Computed values

Within r2SCAN, rhombohedral Fe2Co2Ge in R-3m, #166 is found to have a 11 component of the elastic stiffness tensor in Voigt notation of 345 GPa, a 12 component of the elastic stiffness tensor in Voigt notation of 121 GPa, a 13 component of the elastic stiffness tensor in Voigt notation of 98.7 GPa, a 33 component of the elastic stiffness tensor in Voigt notation of 332 GPa, a 44 component of the elastic stiffness tensor in Voigt notation of 74.1 GPa and a 14 component of the elastic stiffness tensor in Voigt notation of -40.0 GPa.